Calculated properties

LaPS in Pnma
functional: DFT (r2SCAN)
E_form: -1.91 eV/atom

Cs4Cu2SbBi in Amm2, No. 38, neutral cesium vacancy (V_Cs) (16-fold site), 32-atom cell, from the pure elements
functional: DFT (r2SCAN)
energy of formation: 1.37 eV

VIrCuGa in F-43m, (110) surface, 6.3 Å film
functional: DFT-PBEsol
average nearest-neighbor distance: 2.483 Å
z_max − z_min of the slab's atomic positions: 4.631 Å
separation of the closest pair of atoms: 2.439 Å

In2ZnBa5 in Pbam, No. 55, (010)-oriented surface, 7.1 Å film
functional: r2SCAN+SOC
calculated bandgap: 0.00 eV

rocksalt ScS in Fm-3m, No. 225
functional: r2SCAN+SOC
average DOS within approximately ±0.4 eV of the Fermi level: 0.532 states/eV per atom

MoZrN2 in P31m, No. 157, (10-10)-oriented surface, 10.6 Å film
functional: DFT (r2SCAN)
average nearest-neighbor distance: 2.032 Å
z_max − z_min of the slab's atomic positions: 9.258 Å
separation of the closest pair of atoms: 1.817 Å

MoV2CrO6 in R3, No. 146
functional: DFT (r2SCAN)
remark: not the ground state; doubtful
maximum local spin moment: 2.453 μ_B

GaInSTe in R3m, No. 160
functional: HISS
calculated smallest direct gap: 1.668 eV
m_h* (harmonic average over directions): 0.327 m0

RhCo2Pt, (100) film, about 7 Å thick
functional: DFT-PBEsol
average DOS within approximately ±0.2 eV of the Fermi level: 1.424 states/eV per atom
spin polarisation near the Fermi level: -42.03 %
maximum local spin moment: 1.949 μ_B

AlFeCrHf in F-43m, No. 216
functional: DFT (r2SCAN)
remark: without LO-TO splitting
ω_max(Γ): 318 cm-1

InKO2 in R-3m, No. 166, neutral lithium in an interstitial position (Li_i), 28-atom cell, from the pure elements
functional: DFT (r2SCAN)
energy of formation: 1.45 eV

AgScBaS2Se in Cmcm, No. 63, (110)-oriented surface, 3.8 Å film
functional: HISS
EA: 2.84 eV

AuPdZr2 in P4/mmm, No. 123, substitutional mercury on the gold site (Hg_Au), 1 in 8
functional: DFT-PBEsol
average DOS within approximately ±0.4 eV of the Fermi level: 0.969 states/eV per atom

Ta2HfSi2 in P4/mbm, No. 127
functional: SCAN+rVV10
E_form: -0.64 eV/atom

RbPbTlBr6 in P312, (11-20) surface, 3.8 Å film
functional: DFT-PBEsol
EA: 4.53 eV

Ti2Al5 in C2/m, (100) surface, 17.0 Å film
functional: DFT-PBEsol
work function φ: 3.82 eV

Cu6PdRh in P4/mmm, No. 123, neutral palladium vacancy (V_Pd), 32-atom cell
functional: DFT (r2SCAN)
average outward breathing displacement of the defect's nearest neighbours: -0.055 Å
maximum displacement of a host atom from its unrelaxed position: 0.062 Å

Cu2PdSe4 in Imma, No. 74, neutral selenium vacancy (V_Se) (next to 2 Cu and 2 Pd), 28-atom cell
functional: hybrid DFT (HSE06)
average DOS within approximately ±0.4 eV of the Fermi level: 0.412 states/eV per atom

MgCa4 in P-421c, No. 114
functional: DFT-PBEsol
V/N: 38.0 Å³ per atom

NiPdGe in P4/nmm, No. 129, neutral antisite germanium on the nickel sublattice (Ge_Ni), 24-atom cell, from the pure elements
functional: DFT-PBEsol
energy of formation: 2.82 eV

Cu3Rh in I4/mmm, No. 139, (100)-oriented surface, 3.7 Å film
functional: DFT (r2SCAN)
average nearest-neighbor distance: 2.488 Å
z_max − z_min of the slab's atomic positions: 1.877 Å
separation of the closest pair of atoms: 2.482 Å

TiCsSeS2 in P-1, No. 2, (110)-oriented surface, 3.4 Å film
functional: HSEsol
remark: doubtful: the k-mesh, or the interpolation on it, may be too coarse
ionization energy: 3.70 eV

Pd8SbP2 in C2/m, No. 12
functional: DFT-PBEsol
average DOS within approximately ±0.4 eV of the Fermi level: 0.379 states/eV per atom

SnGa5Sr3Ba2 in P-6m2, No. 187, neutral gallium vacancy (V_Ga) (3-fold site), 33-atom cell
functional: DFT (r2SCAN)
average DOS within approximately ±0.4 eV of the Fermi level: 0.292 states/eV per atom